Calculated properties

crystal & system & functional & result \\
\hline
m-hafnium oxide & La on the Hf site neighboring an O monovacancy, net charge 0, electron spin 1/2, host O site with 3 bonds to Hf averaging 2.08 Å, symmetry close to C1 & DD-PBE0 on HSE06 geometries & total spin population on the Hf atoms 0.49 electrons; total spin population on the La atoms 0.20 electrons; total spin population on the O atoms 0.31 electrons \\
zircon-type hafnium silicate & Si monovacancy, -1 charge state, S = 1/2, symmetry close to C1 & HSE06 & total spin population on the Hf atoms 0.00 electrons; total spin population on the O atoms 1.00 electrons; total spin population on the Si atoms 0.00 electrons \\